DFT results

[r2SCAN meta-GGA] Y8Ge3PS4 (space group R-3m): occupied P 3p band center relative to the Fermi level = -3.00 eV, sulfur 3p occupation number per atom = 4.7, occupied S 3p band center relative to the Fermi level = -4.73 eV
[r2SCAN meta-GGA] ScHfCS (space group P-3m1): occupied S 3p band center relative to the Fermi level = -4.92 eV
[r2SCAN meta-GGA] AcHPdSb (space group P3m1): occupied Sb 5s band center relative to the Fermi level = -9.38 eV, antimony 5p occupation number per atom = 3.6, occupied Sb 5p band center relative to the Fermi level = -2.49 eV, hydrogen 1s occupation number per atom = 1.0, occupied H 1s band center relative to the Fermi level = -5.01 eV
[r2SCAN+rVV10] AsLa4SbTe2 (space group P2/m): occupied Sb 5p band center relative to the Fermi level = -2.42 eV, arsenic 4s occupation number per atom = 1.5, occupied As 4s band center relative to the Fermi level = -10.60 eV, arsenic 4p occupation number per atom = 3.8, occupied As 4p band center relative to the Fermi level = -2.62 eV, tellurium 5s occupation number per atom = 1.6
[r2SCAN+rVV10] K2SrInAs2 (space group Pmc21): occupied As 4s band center relative to the Fermi level = -10.50 eV, arsenic 4p occupation number per atom = 4.4, occupied As 4p band center relative to the Fermi level = -2.22 eV
[r2SCAN+rVV10] FrSbTe3Zn (space group Cmcm): occupied Te 5s band center relative to the Fermi level = -10.88 eV, tellurium 5p occupation number per atom = 4.7, occupied Te 5p band center relative to the Fermi level = -2.21 eV
[r2SCAN meta-GGA] AsS5Y7 (space group Cmcm): occupied S 3p band center relative to the Fermi level = -5.40 eV
[r2SCAN+rVV10] BiLaSb (space group Cmcm): occupied Bi 6p band center relative to the Fermi level = -2.71 eV, antimony 5s occupation number per atom = 1.7, occupied Sb 5s band center relative to the Fermi level = -9.16 eV, antimony 5p occupation number per atom = 3.3, occupied Sb 5p band center relative to the Fermi level = -2.65 eV
[r2SCAN+rVV10] Br6RhTl2 (space group Fm-3m): occupied Br 4p band center relative to the Fermi level = -1.86 eV
[r2SCAN meta-GGA] La3AlC (space group Pm-3m): occupied C 2p band center relative to the Fermi level = -1.64 eV
[r2SCAN meta-GGA] As3C3Hf4Ta2 (space group C2/c): occupied As 4s band center relative to the Fermi level = -11.40 eV, arsenic 4p occupation number per atom = 3.7, occupied As 4p band center relative to the Fermi level = -3.38 eV
[r2SCAN+rVV10] S4Se2Ta2V (space group R3m): occupied S 3p band center relative to the Fermi level = -3.38 eV
[r2SCAN+rVV10] YbAuBi (space group P63mc): occupied Bi 6s band center relative to the Fermi level = -12.00 eV, bismuth 6p occupation number per atom = 3.6, occupied Bi 6p band center relative to the Fermi level = -3.68 eV
[r2SCAN meta-GGA] Er2Fe2Si2C (space group C2/m): occupied C 2p band center relative to the Fermi level = -3.87 eV
[r2SCAN meta-GGA] C3Cr2Th2 (space group C2/m): occupied C 2p band center relative to the Fermi level = -3.20 eV
[r2SCAN+rVV10] CLaSc (space group Pmmn): occupied C 2p band center relative to the Fermi level = -2.11 eV
[r2SCAN+rVV10] Ba2GeSe5Te (space group Cmc21): occupied Te 5s band center relative to the Fermi level = -11.75 eV, tellurium 5p occupation number per atom = 3.5, selenium 4p occupation number per atom = 4.8, occupied Se 4p band center relative to the Fermi level = -2.67 eV
[r2SCAN+rVV10] AsLa4SnTe2 (space group P2/m): occupied Te 5s band center relative to the Fermi level = -11.87 eV, tellurium 5p occupation number per atom = 4.4, occupied Te 5p band center relative to the Fermi level = -3.62 eV
[r2SCAN+rVV10] Ge2La6SbSe3 (space group C2/m): occupied Se 4p band center relative to the Fermi level = -3.90 eV
[r2SCAN meta-GGA] GeSeTh (space group I4/mmm): occupied Ge 4p band center relative to the Fermi level = -2.26 eV, selenium 4p occupation number per atom = 4.4, occupied Se 4p band center relative to the Fermi level = -3.71 eV
[r2SCAN meta-GGA] Zn4InAs3 (space group R-3m): occupied As 4s band center relative to the Fermi level = -11.37 eV, arsenic 4p occupation number per atom = 4.5, occupied As 4p band center relative to the Fermi level = -3.39 eV
[r2SCAN+rVV10] As2Bi3La6Se (space group C2/m): occupied Bi 6p band center relative to the Fermi level = -1.98 eV, arsenic 4s occupation number per atom = 1.5, occupied As 4s band center relative to the Fermi level = -10.36 eV, arsenic 4p occupation number per atom = 3.8, occupied As 4p band center relative to the Fermi level = -2.46 eV, selenium 4p occupation number per atom = 4.6
[r2SCAN+rVV10] AgSSeSn (space group P4mm): occupied Se 4p band center relative to the Fermi level = -3.78 eV, sulfur 3p occupation number per atom = 4.8, occupied S 3p band center relative to the Fermi level = -3.12 eV
[r2SCAN+rVV10] SrNpAs2 (space group R-3m): occupied As 4p band center relative to the Fermi level = -1.46 eV